Calculated properties

formula & symmetry & system & theory & remark & result \\
\hline
m-HfO$_{2}$ & - & molybdenum at an interstitial site, overall spin moment 1 μB when the defect charge is +3, 2 μB when it is +2, metastable arrangement when it is +2 & HISS & this method missed its lab check & triple donor level (3+/2+) above E$_{v}$ 3.68 eV; triple donor level (3+/2+) below E$_{c}$ 2.90 eV \\
c-Si & - & zinc-boron pair (Zn$_\text{Si}$–B$_\text{Si}$), charge-state-specific ground-state geometry & DD-r²SCAN & the spin is unsure & acceptor level (0/−) above E$_{v}$ 0.23 eV; d(E$_{T}$ − E$_{V}$)/dp, 0/-1 level -1 meV/GPa; pressure coefficient of E$_{C}$ − ε(0/-1) -16 meV/GPa \\
Mo on W's site beside O on Se's site in free-standing monolayer 2H-WSe2 & - & - & dielectric-dependent range-separated hybrid r²SCAN & such values missed their lab check & acceptor level (0/−) above E$_{v}$ 2.46 eV; acceptor level (0/−) below E$_{c}$ 0.12 eV; vacuum-aligned ε(0/-1) -3.31 eV \\
Co substitutional at the Mo site of freestanding single-layer 2H-MoSe$_{2}$ & - & - & dielectric-dependent range-separated hybrid r²SCAN & such values missed their lab check & acceptor level (0/−) above E$_{v}$ 1.42 eV; acceptor level (0/−) below E$_{c}$ 1.01 eV; vacuum-aligned ε(0/-1) -4.56 eV \\
N on Te's site beside a vacancy of Te in the same plane in free-standing monolayer 2H-MoTe2 & - & - & rev-vdW-DF2 & such values missed their lab check & donor level (+/0) above E$_{v}$ -0.15 eV; donor level (+/0) below E$_{c}$ 1.26 eV; vacuum-aligned ε(+1/0) -5.23 eV; acceptor level (0/−) above E$_{v}$ 0.47 eV; acceptor level (0/−) below E$_{c}$ 0.63 eV; vacuum-aligned ε(0/-1) -4.61 eV \\
BN & F-43m & interstitial Ta & r²SCAN with HSE06 band edges & a lower state may be missing; spin-orbit coupling matters here, and is left out; less sure for a partly filled d or f shell; an unsure finite-size correction; a charge may not be stable; the host's gap may be too narrow; the guest may have taken a host atom's site & transition level (5+/4+) above E$_{v}$ 0.86 eV; transition level (5+/4+) below E$_{c}$ 4.93 eV; transition level (4+/3+) above E$_{v}$ 0.98 eV; transition level (4+/3+) below E$_{c}$ 4.81 eV \\
β-Si3N4 & P63/m & Fe on Si's site, net spin 4 μB at charge 0 and 5 μB at charge -1 & DFT (r2SCAN) & the spin is unsure; may be a broken-symmetry spin state; this method missed its lab check & acceptor level (0/−) above E$_{v}$ 0.58 eV; acceptor level (0/−) below E$_{c}$ 4.41 eV \\
a vacancy of Mo in free-standing monolayer MoS2 (2H) under 2% biaxial compression & - & - & r²SCAN+rVV10 & such values missed their lab check & double acceptor level (−/2−) above E$_{v}$ 2.12 eV; double acceptor level (−/2−) below E$_{c}$ -0.10 eV; vacuum-aligned ε(-1/-2) -3.98 eV \\
baddeleyite (ZrO$_{2}$) & - & palladium at an interstitial site & hybrid DFT (HSE06) & a lower state may be missing; less sure for a partly filled d or f shell; a charge may not be stable; the host's gap may be too narrow; this method missed its lab check & double donor level (2+/+) above E$_{v}$ 3.10 eV; double donor level (2+/+) below E$_{c}$ 2.17 eV; donor level (+/0) above E$_{v}$ 3.13 eV; donor level (+/0) below E$_{c}$ 2.14 eV \\
sphalerite ZnSe & - & tin substitutional on zinc & G0W0 from r²SCAN + r²SCAN relaxation energies & the host's gap may be too narrow; not converged with the cell's size; not checked against measurements & double donor level (2+/+) above E$_{v}$ 1.33 eV; donor level (+/0) above E$_{v}$ 1.68 eV \\
ZnInGaO4 & R3m & Mn on Zn's site & r²SCAN with HSE06 band edges & less sure for a partly filled d or f shell; an unsure finite-size correction; the host's gap may be too narrow; this method missed its lab check & triple donor level (3+/2+) above E$_{v}$ 0.86 eV; triple donor level (3+/2+) below E$_{c}$ 2.16 eV \\
O_i in a-In-Ga-Zn-O (In:Ga:Zn = 3:2:1) & - & at a site where it rests at charge 0 as a peroxide ion, with O bonded to Ga at 1.97 Å, Ga at 2.02 Å, Zn at 2.15 Å, and O bonded to In at 2.18 Å, Zn at 2.24 Å & hybrid DFT (HSE06) & a learned potential made the glass; not checked against measurements, and a related check on crystals missed; one site in one model & transition level (0/2−) above E$_{v}$ 1.70 eV \\
sapphire (Al$_{2}$O$_{3}$) & - & hydrogen at an interstitial site, charge-state-specific ground-state geometry & DFT (r2SCAN) & not checked against measurements & transition level (+/−) above E$_{v}$ 4.64 eV; d(E$_{T}$ − E$_{V}$)/dp, +1/-1 level 6 meV/GPa; pressure coefficient of E$_{C}$ − ε(+1/-1) 43 meV/GPa \\
cubic GaAs & - & ruthenium substitutional on gallium, net spin moment: 1 μB for charge 0, 2 μB for charge -1 & HISS & the spin is unsure; this method missed its lab check & acceptor level (0/−) above E$_{v}$ 1.08 eV; acceptor level (0/−) below E$_{c}$ 0.64 eV \\
4H-SiC & - & fluorine-arsenic pair (F$_\text{C}$–As$_\text{Si}$), charge-state-specific ground-state geometry & DD-r²SCAN & not checked against measurements & donor level (+/0) above E$_{v}$ 2.71 eV; d(E$_{T}$ − E$_{V}$)/dp, +1/0 level 0 meV/GPa; pressure coefficient of E$_{C}$ − ε(+1/0) 3 meV/GPa \\
YAG (Y$_{3}$Al$_{5}$O$_{12}$) & Ia$\bar{3}$d, #230 & carbon at an interstitial site & G0W0 from r²SCAN + r²SCAN relaxation energies & a lower state may be missing; an unsure finite-size correction; the host's gap may be too narrow; not converged with the cell's size; not checked against measurements & transition level (4+/2+) above E$_{v}$ 3.16 eV \\
substitutional defect C_Se in an unsupported GaSe sheet one monolayer thick & - & - & hybrid DFT (HSE06) & a charge is only barely stable; such values missed their lab check & donor level (+/0) above E$_{v}$ 0.03 eV; donor level (+/0) below E$_{c}$ 2.82 eV; vacuum-aligned ε(+1/0) -6.28 eV \\
cubic Y2O3 & Ia-3 & Cu on Y's site, in its lowest form at each charge & DD-r²SCAN & not checked against measurements & double acceptor level (−/2−) above E$_{v}$ 4.57 eV; d(E$_{T}$ − E$_{V}$)/dp, -1/-2 level 52 meV/GPa; pressure coefficient of E$_{C}$ − ε(-1/-2) -23 meV/GPa \\
Ge substitutional at the S site of freestanding single-layer 2H-WS$_{2}$ & - & - & r²SCAN+rVV10+SOC & such values missed their lab check & double acceptor level (−/2−) above E$_{v}$ 1.93 eV; double acceptor level (−/2−) below E$_{c}$ -0.22 eV; vacuum-aligned ε(-1/-2) -3.79 eV \\
freestanding 1T-HfS$_{2}$ monolayer with one Hf vacancy & - & - & rev-vdW-DF2 & one charge is never the lowest in HSE06 (negative U); such values missed their lab check & donor level (+/0) above E$_{v}$ -0.27 eV; donor level (+/0) below E$_{c}$ 1.49 eV; vacuum-aligned ε(+1/0) -6.79 eV; acceptor level (0/−) above E$_{v}$ 1.14 eV; acceptor level (0/−) below E$_{c}$ 0.08 eV; vacuum-aligned ε(0/-1) -5.38 eV \\
hexagonal La2O3 & P-3m1 & Mn on La's site, net spin 2 μB at charge +2 and 3 μB at charge +1 & DFT (r2SCAN) & one charge is never the lowest (negative U); this method missed its lab check & double donor level (2+/+) above E$_{v}$ 1.26 eV; double donor level (2+/+) below E$_{c}$ 2.97 eV \\
wurtzite AlN & P6$_{3}$mc, #186 & lead substitutional on aluminum & r²SCAN with HSE06 band edges & spin-orbit coupling matters here, and is left out; the host's gap may be too narrow; this method missed its lab check & donor level (+/0) above E$_{v}$ 3.41 eV; donor level (+/0) below E$_{c}$ 2.18 eV; acceptor level (0/−) above E$_{v}$ 3.71 eV; acceptor level (0/−) below E$_{c}$ 1.88 eV \\
monoclinic HfZrO$_{4}$ & P2$_{1}$, #4 & silicon substitutional on zirconium, alloy with ordered site occupancies & r²SCAN with HSE06 band edges & a charge may not be stable; the host's gap may be too narrow; the carriers probably lie mostly on the host's atoms & acceptor level (0/−) above E$_{v}$ 4.79 eV; acceptor level (0/−) below E$_{c}$ 0.92 eV \\
GeSi3 & P-4m2 & Se on Ge's site, an ordered alloy & hybrid DFT (HSE06) & a less sure level; may be too deep; a charge may not be stable; this method missed its lab check & donor level (+/0) above E$_{v}$ 0.62 eV; donor level (+/0) below E$_{c}$ 0.30 eV \\
ceria (CeO$_{2}$) & - & chlorine at an interstitial site & hybrid DFT (HSE06) & a lower state may be missing; r2SCAN misplaces the host's 4f levels; the host's gap may be too narrow; this method missed its lab check & transition level (3+/+) above E$_{v}$ 1.11 eV; transition level (3+/+) below E$_{c}$ 2.52 eV; transition level (+/−) above E$_{v}$ 1.64 eV; transition level (+/−) below E$_{c}$ 1.99 eV \\
extra magnesium atom in CH$_{2}$-bridged organosilicate glass (SiCOH) with a CH$_{2}$ bridge fraction of 0.25 & - & average of the lowest-energy sites of the cells & DFT (r2SCAN) & not checked against measurements; the glass is a bond-switching model & transition level (2+/0) above E$_{v}$ 2.53 eV \\
B-Ta$_{2}$O$_{5}$ & C2/c, #15 & vanadium substitutional on tantalum & hybrid DFT (HSE06) & less sure for a partly filled d or f shell; the carriers may be the host's own; a charge may not be stable; the host's gap is unsure; this method missed its lab check & transition level (2+/0) above E$_{v}$ 1.14 eV; transition level (2+/0) below E$_{c}$ 3.62 eV \\
α-quartz SiO2 & P3221 & B on Si's site next to a vacancy of O, in its lowest form at each charge & DFT (r2SCAN) & its two charges lie on unlike sites or axes; not checked against measurements & donor level (+/0) above E$_{v}$ 3.74 eV; d(E$_{T}$ − E$_{V}$)/dp, +1/0 level 1 meV/GPa; pressure coefficient of E$_{C}$ − ε(+1/0) 92 meV/GPa \\
rutile SnO$_{2}$ & P4$_{2}$/mnm, #136 & phosphorus substitutional on tin & HSE06 + a hydrogenic model with r²SCAN's band mass & the host's gap may be too narrow; this method missed its lab check & donor level (+/0) above E$_{v}$ 2.84 eV; donor level (+/0) below E$_{c}$ 0.03 eV \\
Pb2ZrTiO6 & R3m & N on O's site, on the 9b site with 1 Zr + 1 Ti + 1 Pb neighbours at a mean 2.19 Å & DD-RSH-CAM & an unsure finite-size correction; this method missed its lab check & transition level (5+/4+) above E$_{v}$ 1.20 eV; transition level (5+/4+) below E$_{c}$ 3.19 eV \\
HfSiO4 & I41/amd & Ti on Hf's site, in its lowest form at each charge & DFT (r2SCAN) & not checked against measurements & double acceptor level (−/2−) above E$_{v}$ 5.57 eV; d(E$_{T}$ − E$_{V}$)/dp, -1/-2 level 42 meV/GPa; pressure coefficient of E$_{C}$ − ε(-1/-2) -17 meV/GPa \\
single hafnium atom adsorbed on a suspended InSe monolayer & - & - & r²SCAN+rVV10 & the same atoms are lower as another defect; such values missed their lab check & donor level (+/0) above E$_{v}$ 0.54 eV; donor level (+/0) below E$_{c}$ 1.54 eV; vacuum-aligned ε(+1/0) -5.73 eV \\